Q: What does GGA-PBEsol give for an atomically thin sheet of Hf$_{3}$SnS$_{4}$Se$_{4}$?
A: The average nearest-neighbor distance is 2.584 Å, the distance between the outermost atomic planes is 3.252 Å, the lattice constant a is 7.331 Å, the b is 12.80 Å, the avg. distance from Hf to its 6 NNs is 2.597 Å and the avg. distance from Sn to its 6 NNs is 2.662 Å.

Q: What does GGA-PBEsol give for substitutional P on the C site in rhombohedral TiTaC$_{2}$ (R$\bar{3}$m, No. 166) (1 in 14)?
A: The lattice constant a is 3.128 Å, the lattice parameter c is 15.27 Å, the mean dopant–neighbour distance over the 6 closest atoms is 2.358 Å and the change in cell volume per atom is 3.268 %.

Q: What does GGA-PBE give for the (0001) facet of rhombohedral TiW$_{4}$ (R$\bar{3}$m, No. 166) (4.6 Å film)?
A: The average nearest-neighbor distance is 2.495 Å, the geometric slab thickness excluding atomic radii is 3.183 Å and the min. internuclear distance is 2.438 Å.

Task: estimate the GGA-PBE result for substitutional C on the N site in cubic Ge$_{3}$N$_{4}$ (germanium(IV) nitride) (I$\bar{4}$3d, No. 220) (1 in 16).
Answer: total spin magnetic moment of the cell 0.999 μB and maximum atom-resolved spin moment 0.365 μB